HSE06 predicts that scandium on the aluminum site in rhombohedral LaAlO3 (R-3c, No. 167) (remark: this charge state isn't settled) has a minimum Sc–O interatomic distance in charge state 0 of 2.01 Å and a scandium displacement from the lattice site in the 0 charge state of 0.00 Å. HSE06 gives scandium on the magnesium site in MgAl2O4 spinel a minimum Sc–O interatomic distance in charge state +1 of 1.95 Å, a scandium displacement from the lattice site in the +1 charge state of 0.00 Å, a minimum Sc–O interatomic distance in charge state 0 of 2.05 Å and a scandium displacement from the lattice site in the 0 charge state of 0.01 Å.